Computed values

1. otherwise H-covered Si(110), band of the antisymmetric Si-H stretch of SiH3 bonded to Ge (one mode per cell) at the reacting site before the step SiH3* → SiH* + H2(g) (at two bonded surface atoms (Ge-SiH3 and Ge-H)), 1.3 nm² cell: PBEsol (remark: not checked against measurements; rough, from few k-points) infrared intensity (per cell, summed over both in-plane directions) 110 km/mol